Simulation summary

formula, symmetry, system, functional, calculated E_g [eV], measured
TaAu4, C2/m, -, HISS, 0.00, -
MoZnSb, I4mm, -, hybrid DFT (HSE06), 0.00, -
MgTaIr2, I4/mmm, -, r2SCAN+SOC, 0.00, -
defect chalcopyrite mercury thiogallate, -, -, hybrid DFT (HSE06), 2.69, "band gap = 2.84 eV (single crystal, photoelectric measurements)"
ZnHgS2, Pmn21, -, M06-2X, 3.93, -
Li4SrP2, R-3m, -, hybrid DFT (HSE06), 1.64, -
ScCl3 (scandium chloride), Pm-3m, -, EV93, 2.95, -
Mn2AlGe, I4mm, "uniaxial strain ∥ [110]: +2%, transverse dimensions constant", r2SCAN+rVV10, 0.00, -